Bi2ScSbSe2Te4 in Pm, #6 was studied in SevenNet-0+D3(BJ) (machine-learned potential), where its compression modulus equals 37 GPa.
BeAlGaO4 in P2_1/m, #11 was studied in MACE-MPA-0 (machine-learned potential), where its compression modulus equals 146 GPa.
Sn3SiO8 in P2 was studied in SevenNet-0+D3(BJ) (machine-learned potential), where its compression modulus equals 202 GPa.
As measured, InAs (F-43m) has a bulk modulus of 57.94 GPa. zinc-blende InAs in F-43m was studied in PET-OMAD-S (machine-learned potential), where its compression modulus equals 54 GPa.